trigonal Pb2MgS2Se (space group P-3m1, no. 164) by OFR2 => direction-averaged hole mass mh (harmonic mean) 0.249 m₀
rhombohedral ordered Cd0.25Zn0.75Se0.75Te0.25 (space group R3m, no. 160) by DFT-LDA => direction-averaged hole mass mh (harmonic mean) 0.194 m₀
CsRbLi2Br4 (space group Amm2) by DFT (PBEsol) (remark: doubtful) => direction-averaged hole mass mh (harmonic mean) 1.147 m₀
cubic Na2AuBr (space group Fm-3m, no. 225) by vdW-DF3-opt2 => direction-averaged hole mass mh (harmonic mean) 0.336 m₀, shear modulus (VRH average) 9.30 GPa, E_VRH 24.74 GPa, elastic stiffness constant C11 56.65 GPa, elastic stiffness constant C12 8.08 GPa
tetragonal LiAgGa2Te4 (space group I-4, no. 82) by SG4 => direction-averaged hole mass mh (harmonic mean) 0.254 m₀
tetragonal Ca3SbIBr2 (space group P4/mmm, no. 123) by r2SCAN meta-GGA => direction-averaged hole mass mh (harmonic mean) 0.351 m₀
HfPdGe (space group F-43m) by MS2 => direction-averaged hole mass mh (harmonic mean) 0.453 m₀
monoclinic In2CrN3 (space group C2/m, no. 12) by HSE06 hybrid DFT (remark: doubtful) => direction-averaged hole mass mh (harmonic mean) 0.483 m₀